{"formula": "low-density amorphous structure of InGaZnO4 at 4.75 grams per cubic centimetre", "case": "O atom (neighbours Zn at 1.85 Å (which has 3 O), Ga at 1.90 Å (4 O), In at 2.12 Å (3 O); 2.68 Å from the defect) at an O vacancy (charge 0; the missing O was bonded to 2 In and 1 Zn; nearest metals In at 2.1 Å, In at 2.2 Å, Zn at 2.5 Å, Zn at 2.8 Å and Zn at 3.6 Å), convolved with a 1 eV broadening function, energies calibrated on the observed peak of ZnO", "xc": "r2SCAN with half a core hole", "remark": "such values missed their lab check; a learned potential made the glass", "onset of the O K-edge absorption (where the cross-section reaches 0.25 Mb) [eV]": 531.45, "centroid of the O K-edge absorption (over 528 to 548 eV) [eV]": 538.74, "peak energy of the O K-edge absorption (1st of 3 peaks) [eV]": 535.0, "peak energy of the O K-edge absorption (2nd of 3 peaks) [eV]": 541.1, "peak energy of the O K-edge absorption (3rd of 3 peaks) [eV]": 547.1}